Simulation summary

Task: estimate the RPBE//r2SCAN+rVV10 result for the ligand transfer F* + BCl3 → Cl* + BFCl2, which hands Cl to a top In atom (originally bonded to 6 F; already with 2 Cl in place of as many F) on (01-12)-oriented InF3 surface (1.17 nm^2 surface supercell) (remark: r2SCAN+rVV10 missed its lab check on barriers; the saddle may be that of another motion).
Answer: E_a from the adsorbed state 0.90 eV, energy of the transition state relative to the isolated reactants 0.51 eV and reverse barrier (from the adsorbed state) 0.80 eV

Q: What does PBE0-D3(BJ) on r2SCAN+rVV10 geometries give for the reaction Y-O + H2 → Y-H + H-O of one molecule with one Y-O bond in Y2O3 (amorphous) (for cleavage of one 2.32 Å bond selected for a low transition-state energy, where the attacked Y has 6 O neighbors and the departing O has 3 Y neighbors, with angles of 96° and 131° to the bond at that O) (remark: barely checked against measurements; a learned potential made the glass; other bonds change too; probably about 0.2 eV too low, to judge by coupled cluster on molecules; the search is unsure in glasses with a metal; includes the molecule's move from another atom, where it may react more easily)?
A: The activation energy relative to the molecule's lowest-energy state next to the bond is 0.08 eV.

Task: estimate the r2SCAN+rVV10 result for the reaction O-H* + O-B(OH)2* → (O)2B(OH)* + H2O (condensation; following O-H* + BCl3 → O-BCl2* + HCl and then O-BCl2* + H2O → O-BCl(OH)* + HCl and then O-BCl(OH)* + H2O → O-B(OH)2* + HCl; the grafted B is bonded to one O of the surface) on hydroxylated α-Al2O3(0001) surface with 15.3 nm⁻² of bridging OH (slab area 1.37 nm² per cell) (remark: not checked against measurements).
Answer: E_a 1.76 eV and transition-state energy relative to the adsorbed products 0.41 eV

Task: estimate the r2SCAN on r2SCAN+rVV10 geometries result for the reaction In-O + H2 → In-H + H-O of one molecule with one In-O bond in In2O3 (amorphous) (for a single typical 2.23 Å bond, target In 6-fold coordinated by O, leaving O 4-fold by In at 101°, 103° and 114° to the bond) (remark: barely checked against measurements; a learned potential made the glass; other bonds change too; probably about 0.2 eV too low, to judge by coupled cluster on molecules; the search is unsure in glasses with a metal; reducing the cations instead may be far more favourable).
Answer: activation energy relative to the molecule's lowest-energy state next to the bond 0.56 eV

Q: What does r2SCAN+rVV10 give for the reaction O-H* + O-SiH3* → (O)2SiH2* + H2 (later ligand exchange; following O-H* + SiH3(NiPr2) → O-SiH3* + HNiPr2; the grafted Si is bonded to one O of the surface) on OH-terminated α-cristobalite SiO2(101) with 4.9 OH nm⁻² as single silanols (slab area 1.63 nm² per cell) (remark: this method missed its lab check on barriers)?
A: The E_a is 1.64 eV and the transition-state energy relative to the adsorbed products is 2.34 eV.

Q: What does HSE06-D3(BJ)//r2SCAN+rVV10 give for the etch step (*Si)2(*SiH)Si(NH2) + HF(g) + HF(g) → (*Si)2(*SiH)SiF + HF(g) + NH3(g) (HF replacing NH2, with a second HF as the proton's relay) on Si(100)-(2×1), with one NH2 and one H on each dimer, and every NH2 on the same side of the row (1.18 nm² cell) (remark: r2SCAN+rVV10 missed its lab check on barriers; a higher saddle may lie on the way; the saddle covers only a later part of the step)?
A: The E_a (from the adsorbed state) is 0.46 eV, the E(TS) − E(separated reactants) is -1.09 eV and the overall reaction barrier, taken as the greatest climb from any state to a later one on the energy profile including desorption is 0.81 eV.

Q: What does RPBE//r2SCAN+rVV10 give for the reaction O-AlMe2* + H2O → O-AlMe(OH)* + CH4 (co-reactant's ligand exchange; following O-H* + AlMe3 → O-AlMe2* + CH4; the grafted Al is bonded to two O and one OH of the surface) on hydroxylated monoclinic HfO2(001), with 7.6 bridging OH per nm² (1.06 nm² cell) (remark: r2SCAN+rVV10 missed its lab check on barriers; the barrier may be largely the molecule's release from another site)?
A: The E_act from the largest minimum-to-saddle rise is 1.11 eV, the ΔE‡ relative to separated reactants is 0.74 eV and the reverse activation barrier, highest minimum-to-saddle-point rise is 2.07 eV.

Task: estimate the ωB97M-V//r2SCAN+rVV10 result for the etch step (*Ge)3GeBr + HF(g) → (*Ge)2GeBrF + *GeH (HF breaking the Ge-Ge back bond) on Ge(111) covered by 1 ML H (one per top Ge atom) (1.25 nm^2 surface supercell) (remark: r2SCAN+rVV10 missed its lab check on barriers).
Answer: E_a from the adsorbed state 2.48 eV, energy of the transition state relative to the isolated reactants 2.23 eV and backward reaction barrier 1.58 eV